Computed values

Within SCAN, a neutral Se vacancy in Hf2S3Se (P3m1) (24-atom cell) (remark: doubtful: the moment doesn't fit the electron count, so bands are partly filled on this k-mesh) is found to have a cell spin magnetic moment of 1.153 Bohr magnetons and a maximum site-projected spin moment of 0.166 Bohr magnetons. A zinc dopant on an aluminum site in calcite-type AlBO₃ (on 1 of 8 sublattice sites) was studied in r2SCAN, where its cell spin magnetic moment equals 1 Bohr magnetons and its maximum site-projected spin moment equals 0.090 Bohr magnetons. Within r2SCAN, a copper dopant on a palladium site in Mg₂O₈Pd₃ (P6₃mc) (on 1 of 6 sublattice sites) (remark: doubtful) is found to have a cell spin magnetic moment of 1 Bohr magnetons and a maximum site-projected spin moment of 0.370 Bohr magnetons. Within r2SCAN, the neutral strontium vacancy in BBrN₂Sr₂ (R3̄m) (24-site supercell) is found to have a cell spin magnetic moment of 2 Bohr magnetons and a maximum site-projected spin moment of 0.355 Bohr magnetons. Within PBE+D3, a gallium dopant on a tin site (site 1 of 3) in ordered Sn₀.₇₅Ge₀.₂₅O₂ (P2) (on 1 of 6 sublattice sites) is found to have a cell spin magnetic moment of 1 Bohr magnetons and a maximum site-projected spin moment of 0.175 Bohr magnetons. A manganese dopant on a cobalt site in Co₂NiSi₆ (P3̄m1) (25% Mn doping) was studied in r2SCAN (remark: doubtful), where its cell spin magnetic moment equals 1.9 Bohr magnetons. An indium dopant on a zinc site (next to 1 S and 3 Se) in ordered ZnS₀.₅Se₀.₅ (P3m1) (on 1 of 18 sublattice sites) was studied in PBEsol (remark: doubtful), where its cell spin magnetic moment equals 0.247 Bohr magnetons and its maximum site-projected spin moment equals 0.050 Bohr magnetons. Within PBEsol, the neutral carbon vacancy in CSSc₂ (R3m) (28-site supercell) is found to have a cell spin magnetic moment of 2 Bohr magnetons and a maximum site-projected spin moment of 0.290 Bohr magnetons. A neutral Zn vacancy in ZnCd3O4 (P-43m) (32-atom cell) was studied in r2SCAN (remark: doubtful: the moment doesn't fit the electron count, so bands are partly filled on this k-mesh), where its cell spin magnetic moment equals 1.774 Bohr magnetons and its maximum site-projected spin moment equals 0.201 Bohr magnetons. Neutral hydrogen at an interstitial site in CsF₃Hg (P4/mmm) (biaxially strained by +2% in the (001) plane, cell of 30 atoms) was studied in PBE, where its cell spin magnetic moment equals 1 Bohr magnetons. Within PBE, a phosphorus dopant on a sulfur site in Br₂NbSSe (C2/m) (on 1 of 6 sublattice sites) is found to have a cell spin magnetic moment of 1 Bohr magnetons and a maximum site-projected spin moment of 0.472 Bohr magnetons. A zinc dopant on a lithium site in B1 ClLi (on 1 of 27 sublattice sites) was studied in r2SCAN+D3(BJ)-ATM, where its cell spin magnetic moment equals 1 Bohr magnetons and its maximum site-projected spin moment equals 0.402 Bohr magnetons.